First-principles data

With PBE+D2, we obtain for triclinic SnSiGeO6 (P1) (remark: doubtful: it includes the strain energy of another functional's geometry) an E_mix (ref. SnSi2O6 and SnGe2O6, both C2) of 4.549 meV per atom.